compound & space group & case & functional & remark & isotropic hyperfine parameter a(⁶⁹Ga) [MHz] & axial hyperfine coupling constant b of ⁶⁹Ga (with A∥ = a + 2b) [MHz] \\
\hline
wurtzite GaN & - & Cr_Ga, charge +1, spin 1, about C3v symmetry, nucleus: Ga with 4 N at 1.94 to 1.96 Å, 6.07 Å from the atom with the most spin, mean of 6 alike & DD-PBE0 on HSE06 geometries & the isotropic part lacks core polarization & 0.83 & 0.08 \\
monoclinic Ga2O3 & - & Al_Ga–O_i, charge -1, spin 1/2, on the Ga site with 6 O at a mean 2.00 Å, about C1 symmetry, nucleus: Ga with 5 O at 1.86 to 1.99 Å, 1.99 Å from the atom with the most spin & PBEsol on HSE06 geometries & this charge is never the stable one; the isotropic part lacks core polarization & -66.8 & -0.70 \\
monoclinic ZnGaInO4 & P2/m, no. 10 & W_In–V_Zn, Ga and Zn ordered in rows, charge +2, spin 1/2, on the In site with 6 O at a mean 2.19 Å, about C1 symmetry, nucleus: Ga with 4 O at 1.85 to 1.88 Å, 2.54 Å from the atom with the most spin & HSE06 & not fully relaxed; the isotropic part lacks core polarization & -49.2 & 0.76 \\